{"formula": "an O vacancy with added NH near the interface of amorphous SiO2 on β-Ga2O3(-201)", "case": "1.0 Å into the β-Ga2O3 from interface 1", "xc": "r2SCAN", "remark": "one site in one model; not checked against measurements", "passivation reaction energy (negative if exothermic) exchanging atoms with N2 molecules and H2 molecules (Fermi level at mid-gap of β-Ga2O3) [eV]": -2.19, "passivation reaction energy (negative if exothermic) from NH3, releasing H2 (Fermi level at mid-gap of β-Ga2O3) [eV]": -1.20}
{"formula": "Al dangling bond (backed by three N) with added NH2 near the interface of Si3N4 on the polar faces of Al0.25Ga0.75N", "case": "0.7 Å into the Al0.25Ga0.75N from interface 1, the metal face, (0001), of Al0.25Ga0.75N against Si3N4", "xc": "r2SCAN", "remark": "one site in one model; the site was built around H, so may be tight; a lower structure may be missing; its depth differs with its charge; not checked against measurements", "energy of the passivation reaction with N₂ and H₂ molecules as atom reservoirs, Fermi level at the mid-gap of Al₀.₂₅Ga₀.₇₅N, exothermic < 0 [eV]": -1.03, "NH₃-based passivation reaction energy with 1/2 H₂ by-product (negative if exothermic), Fermi energy at mid-gap of Al₀.₂₅Ga₀.₇₅N [eV]": -0.04}